Q: What does DFT (r2SCAN) give for an O atom (bonded to 1 Ga and 2 Zn; 2.54 Å from the defect) at interstitial H (charge +1; as a hydroxyl; nearest metals Ga at 2.3 Å, In at 2.6 Å, Ga at 2.6 Å, Zn at 2.7 Å and Ga at 2.9 Å) in amorphous form of InGaZnO4 (remark: not checked against measurements; a learned potential made the glass; without the cell's charged background, about 0.2 eV higher per unit of positive charge; with the core hole its sign may differ)?
A: The O 1s binding energy shift in the initial-state approximation, relative to the O mean in the pristine film is -0.25 eV and the O 1s BE shift (initial state only, same atom, defective minus pristine) is 0.03 eV.